Computed values

SiO$_2$ on (001) silicon under 1.5% in-plane biaxial compression, O dangling bond (backed by one Si) (charge -1; 5.4 Å into the amorphous SiO2 from the interface; nearest its centre are O at 0.0 Å, Si at 1.5 Å and O at 2.7 Å) in a stack | PBEsol on HSE06 geometries (remark: atoms' shifts narrowly missed their lab check; one small model of the interface) | initial-state O 1s binding-energy shift caused by the defect (one atom 3.8 Å from the defect's centre): -0.67 eV | initial-state O 1s binding-energy shift caused by the defect (one atom 4.0 Å from the defect's centre, the lower in value of 2 sorts there): -0.74 eV | initial-state O 1s binding-energy shift caused by the defect (one atom 4.0 Å from the defect's centre, the higher in value of 2 sorts there): -0.54 eV
Si2N2O on Si(001), Si dangling bond (backed by three Si) with added F (charge 0; 0.3 Å into the Si from the interface; nearest its centre are F at 0.8 Å, Si at 0.8 Å and Si at 2.7 Å) in a stack | PBEsol on HSE06 geometries (remark: atoms' shifts narrowly missed their lab check; one small model of the interface) | initial-state O 1s binding-energy shift caused by the defect (one atom 3.2 Å from the defect's centre): -0.10 eV | initial-state O 1s binding-energy shift caused by the defect (one atom 3.4 Å from the defect's centre): -0.10 eV | initial-state N 1s binding-energy shift caused by the defect (one atom 3.4 Å from the defect's centre): 0.02 eV | initial-state Si 2p binding-energy shift caused by the defect (one atom 3.8 Å from the defect's centre): -0.04 eV | initial-state Si 2p binding-energy shift caused by the defect (one atom 3.9 Å from the defect's centre): 0.00 eV | initial-state Si 2p binding-energy shift caused by the defect (mean over 2 atoms 4.0 Å from the defect's centre): 0.04 eV
bilayer of a-La$_2$O$_3$ on top of a-HfO$_2$, O vacancy (charge +2; 3.5 Å into the amorphous La2O3 from the interface; nearest its centre are O at 2.2 Å, O at 2.4 Å and La at 2.6 Å) in a stack | PBEsol on HSE06 geometries (remark: atoms' shifts narrowly missed their lab check; one small model of the interface; includes a wider rearrangement of the stack) | initial-state O 1s binding-energy shift caused by the defect (mean over 3 atoms 3.1 Å from the defect's centre): 0.15 eV | initial-state O 1s binding-energy shift caused by the defect (one atom 3.5 Å from the defect's centre): 0.19 eV | initial-state O 1s binding-energy shift caused by the defect (one atom 3.8 Å from the defect's centre): 0.16 eV | initial-state O 1s binding-energy shift caused by the defect (one atom 3.9 Å from the defect's centre): 0.24 eV | initial-state O 1s binding-energy shift caused by the defect (mean over 2 atoms 4.0 Å from the defect's centre): 0.17 eV | initial-state La 3d binding-energy shift caused by the defect (one atom 4.1 Å from the defect's centre): 0.37 eV
amorphous Al2O3 on amorphous InGa3Zn2O8, O vacancy with added S (charge 0; 0.6 Å into the amorphous Al2O3 from the interface; nearest its centre are S at 0.0 Å, Al at 2.3 Å and Al at 2.3 Å) in a stack | PBEsol on HSE06 geometries (remark: atoms' shifts narrowly missed their lab check; one small model of the interface; includes a wider rearrangement of the stack) | initial-state O 1s binding-energy shift caused by the defect (one atom 2.9 Å from the defect's centre): -1.02 eV | initial-state O 1s binding-energy shift caused by the defect (one atom 3.0 Å from the defect's centre, the 3rd highest in value of 3 sorts there): -0.07 eV | initial-state O 1s binding-energy shift caused by the defect (one atom 3.0 Å from the defect's centre, the 2nd highest in value of 3 sorts there): 0.03 eV | initial-state O 1s binding-energy shift caused by the defect (mean over 2 atoms 3.0 Å from the defect's centre, the highest in value of 3 sorts there): 0.30 eV | initial-state O 1s binding-energy shift caused by the defect (one atom 3.1 Å from the defect's centre): 0.40 eV | initial-state O 1s binding-energy shift caused by the defect (mean over 2 atoms 3.2 Å from the defect's centre): -0.07 eV
amorphous HfO2 on monolayer MoS2, O vacancy (charge 0; 5.1 Å into the amorphous HfO2 from the interface; nearest its centre are Hf at 2.0 Å, Hf at 2.1 Å and Hf at 2.2 Å) in a stack | PBEsol on HSE06+D3(BJ) geometries (remark: atoms' shifts narrowly missed their lab check; one small model of the interface) | initial-state O 1s binding-energy shift caused by the defect (one atom 3.4 Å from the defect's centre): 0.02 eV | initial-state O 1s binding-energy shift caused by the defect (one atom 3.6 Å from the defect's centre): -0.02 eV | initial-state O 1s binding-energy shift caused by the defect (one atom 3.7 Å from the defect's centre): -0.01 eV | initial-state Hf 4f binding-energy shift caused by the defect (one atom 3.7 Å from the defect's centre): 0.03 eV
amorphous HfO2 on amorphous In2O3, O vacancy (charge 0; 1.3 Å into the amorphous In2O3 from the interface; nearest its centre are In at 1.8 Å, Hf at 2.3 Å and O at 2.4 Å) in a stack | PBEsol on HSE06 geometries (remark: atoms' shifts narrowly missed their lab check; one small model of the interface) | initial-state O 1s binding-energy shift caused by the defect (one atom 3.3 Å from the defect's centre): 0.21 eV | initial-state In 3d binding-energy shift caused by the defect (one atom 3.3 Å from the defect's centre): 0.16 eV | initial-state O 1s binding-energy shift caused by the defect (one atom 3.4 Å from the defect's centre): 0.05 eV | initial-state O 1s binding-energy shift caused by the defect (one atom 3.5 Å from the defect's centre): 0.13 eV | initial-state In 3d binding-energy shift caused by the defect (one atom 3.7 Å from the defect's centre): 0.19 eV
bilayer of a-Al$_2$O$_3$ on top of a-InGaZnO$_4$, In on Al's site (charge 0; 1.4 Å into the amorphous Al2O3 from the interface; nearest its centre are In at 0.0 Å, O at 2.0 Å and O at 2.0 Å) in a stack | PBEsol on HSE06 geometries (remark: atoms' shifts narrowly missed their lab check; one small model of the interface; includes a wider rearrangement of the stack; atoms move off their sites) | initial-state O 1s binding-energy shift caused by the defect (one atom 3.3 Å from the defect's centre): 0.06 eV | initial-state Ga 2p binding-energy shift caused by the defect (one atom 3.4 Å from the defect's centre): 0.14 eV
monolayer WS$_2$ capped with amorphous HfO$_2$, O vacancy (charge +2; 1.1 Å into the amorphous HfO2 from the interface; nearest its centre are O at 1.1 Å, Hf at 1.9 Å and Hf at 2.5 Å) in a stack | PBEsol on HSE06+D3(BJ) geometries (remark: atoms' shifts narrowly missed their lab check; one small model of the interface; atoms move off their sites; the defect has rebonded away from its first site) | initial-state O 1s binding-energy shift caused by the defect (one atom 1.1 Å from the defect's centre): 1.05 eV | initial-state Hf 4f binding-energy shift caused by the defect (one atom 1.9 Å from the defect's centre): 0.89 eV | initial-state Hf 4f binding-energy shift caused by the defect (one atom 2.5 Å from the defect's centre): 0.89 eV | initial-state O 1s binding-energy shift caused by the defect (one atom 2.7 Å from the defect's centre): 0.55 eV | initial-state S 2p binding-energy shift caused by the defect (one atom 2.9 Å from the defect's centre): 0.31 eV | initial-state O 1s binding-energy shift caused by the defect (one atom 3.0 Å from the defect's centre): 0.39 eV
bilayer of a-HfO$_2$ on top of a-InGa$_3$Zn$_2$O$_8$, N on O's site with added H (charge 0; 4.9 Å into the amorphous InGa3Zn2O8 from the interface; nearest its centre are Zn at 0.8 Å, O at 1.5 Å and H at 2.1 Å) in a stack | PBEsol on HSE06 geometries (remark: atoms' shifts narrowly missed their lab check; one small model of the interface; includes a wider rearrangement of the stack) | initial-state O 1s binding-energy shift caused by the defect (one atom 4.0 Å from the defect's centre): -0.02 eV | initial-state Ga 2p binding-energy shift caused by the defect (one atom 4.3 Å from the defect's centre): -0.11 eV | initial-state O 1s binding-energy shift caused by the defect (one atom 4.7 Å from the defect's centre): -0.01 eV | initial-state O 1s binding-energy shift caused by the defect (one atom 5.2 Å from the defect's centre): -0.25 eV
bilayer of a-HfO$_2$ on top of a-SiO$_2$, interstitial H (charge +1; 0.1 Å into the amorphous SiO2 from the interface; nearest its centre are H at 0.0 Å, O at 1.0 Å and O at 1.6 Å) in a stack | PBEsol on HSE06 geometries (remark: atoms' shifts narrowly missed their lab check; one small model of the interface) | initial-state O 1s binding-energy shift caused by the defect (one atom 3.5 Å from the defect's centre, the lower in value of 2 sorts there): 0.25 eV | initial-state O 1s binding-energy shift caused by the defect (one atom 3.5 Å from the defect's centre, the higher in value of 2 sorts there): 0.57 eV | initial-state Si 2p binding-energy shift caused by the defect (one atom 3.6 Å from the defect's centre): 0.30 eV
bilayer of a-ZrO$_2$ on top of a-Al$_2$O$_3$, interstitial H (charge -1; 5.2 Å into the amorphous ZrO2 from the interface; nearest its centre are H at 0.0 Å, Zr at 2.0 Å and Zr at 2.0 Å) in a stack | PBEsol on HSE06 geometries (remark: atoms' shifts narrowly missed their lab check; one small model of the interface; includes a wider rearrangement of the stack) | initial-state O 1s binding-energy shift caused by the defect (one atom 2.6 Å from the defect's centre): -0.06 eV | initial-state O 1s binding-energy shift caused by the defect (one atom 2.7 Å from the defect's centre, the lower in value of 2 sorts there): -0.12 eV | initial-state O 1s binding-energy shift caused by the defect (one atom 2.7 Å from the defect's centre, the higher in value of 2 sorts there): 0.01 eV | initial-state Zr 3d binding-energy shift caused by the defect (one atom 2.8 Å from the defect's centre): -0.04 eV | initial-state O 1s binding-energy shift caused by the defect (one atom 3.2 Å from the defect's centre, the lower in value of 2 sorts there): -0.11 eV | initial-state O 1s binding-energy shift caused by the defect (one atom 3.2 Å from the defect's centre, the higher in value of 2 sorts there): 0.04 eV
amorphous Al2O3 on amorphous SiO2, interstitial H (charge -1; 4.5 Å into the amorphous SiO2 from the interface; nearest its centre are H at 0.0 Å, Si at 1.5 Å and O at 2.3 Å) in a stack | PBEsol on HSE06 geometries (remark: atoms' shifts narrowly missed their lab check; one small model of the interface) | initial-state O 1s binding-energy shift caused by the defect (one atom 3.6 Å from the defect's centre, the lower in value of 2 sorts there): -1.05 eV | initial-state O 1s binding-energy shift caused by the defect (mean over 2 atoms 3.6 Å from the defect's centre, the higher in value of 2 sorts there): -0.73 eV | initial-state Si 2p binding-energy shift caused by the defect (one atom 3.8 Å from the defect's centre): -1.20 eV
bilayer of a-Al$_2$O$_3$ on top of a-InGaZn$_4$O$_7$, interstitial O (charge -2; 0.3 Å into the amorphous Al2O3 from the interface; nearest its centre are O at 0.0 Å, Al at 1.8 Å and Al at 1.8 Å) in a stack | PBEsol on HSE06 geometries (remark: atoms' shifts narrowly missed their lab check; one small model of the interface; includes a wider rearrangement of the stack; atoms move off their sites) | initial-state O 1s binding-energy shift caused by the defect (one atom 3.1 Å from the defect's centre, the higher in value of 2 sorts there): -0.21 eV | initial-state O 1s binding-energy shift caused by the defect (one atom 3.2 Å from the defect's centre): -0.60 eV | initial-state Al 2p binding-energy shift caused by the defect (one atom 3.4 Å from the defect's centre): -0.86 eV | initial-state Zn 2p binding-energy shift caused by the defect (one atom 3.4 Å from the defect's centre): -0.13 eV
orthorhombic Hf0.5Zr0.5O2 between TiN(111) electrodes, O vacancy (1.4 Å outside the electrode's outer plane that the polarization points away from; nearest its centre are Ti at 2.0 Å, Hf at 2.1 Å and Ti at 2.2 Å) in a stack | PBEsol on r2SCAN geometries (remark: atoms' shifts narrowly missed their lab check; one small model of the interface; the stack's own moments are left out) | initial-state O 1s binding-energy shift caused by the defect (mean over 2 atoms 2.9 Å from the defect's centre): 0.11 eV | initial-state N 1s binding-energy shift caused by the defect (one atom 2.9 Å from the defect's centre): -0.01 eV | initial-state N 1s binding-energy shift caused by the defect (mean over 2 atoms 3.1 Å from the defect's centre): -0.08 eV | initial-state O 1s binding-energy shift caused by the defect (one atom 3.4 Å from the defect's centre): -0.01 eV | initial-state Ti 2p binding-energy shift caused by the defect (one atom 3.5 Å from the defect's centre): 0.02 eV | initial-state Hf 4f binding-energy shift caused by the defect (one atom 3.6 Å from the defect's centre): -0.03 eV
monoclinic HfO$_2$(010) sandwiched between TiN(001) electrodes with an excess of 7.5 O atoms/nm², O vacancy (4.1 Å into the monoclinic HfO2(010) from the electrode's outer plane; nearest its centre are O at 0.2 Å, Hf at 2.0 Å and Hf at 2.0 Å) in a stack | PBEsol on r2SCAN geometries (remark: atoms' shifts narrowly missed their lab check; one small model of the interface; includes a wider rearrangement of the stack; atoms move off their sites; the defect has rebonded away from its first site; a lower structure may be missing) | initial-state O 1s binding-energy shift caused by the defect (one atom 0.2 Å from the defect's centre): 0.02 eV | initial-state Hf 4f binding-energy shift caused by the defect (one atom 2.0 Å from the defect's centre, the lower in value of 2 sorts there): 0.23 eV | initial-state Hf 4f binding-energy shift caused by the defect (one atom 2.0 Å from the defect's centre, the higher in value of 2 sorts there): 0.35 eV | initial-state Hf 4f binding-energy shift caused by the defect (one atom 2.1 Å from the defect's centre): -0.14 eV | initial-state O 1s binding-energy shift caused by the defect (one atom 2.4 Å from the defect's centre): 0.32 eV | initial-state O 1s binding-energy shift caused by the defect (one atom 2.5 Å from the defect's centre): 0.18 eV
SiO$_2$ on the polar planes of GaN, O vacancy (charge 0; 2.5 Å into the amorphous SiO2 from the interface at the Ga face (0001) of GaN; nearest its centre are Si at 1.4 Å, Si at 1.4 Å and O at 2.1 Å) in a stack | PBEsol on HSE06 geometries (remark: atoms' shifts narrowly missed their lab check; one small model of the interface) | initial-state O 1s binding-energy shift caused by the defect (one atom 2.6 Å from the defect's centre, the 2nd highest in value of 3 sorts there): 0.05 eV | initial-state O 1s binding-energy shift caused by the defect (one atom 2.6 Å from the defect's centre, the highest in value of 3 sorts there): 0.11 eV | initial-state O 1s binding-energy shift caused by the defect (one atom 3.0 Å from the defect's centre): 0.10 eV | initial-state Si 2p binding-energy shift caused by the defect (one atom 3.3 Å from the defect's centre): 0.06 eV | initial-state Si 2p binding-energy shift caused by the defect (one atom 3.4 Å from the defect's centre): -0.12 eV | initial-state O 1s binding-energy shift caused by the defect (one atom 3.5 Å from the defect's centre): 0.06 eV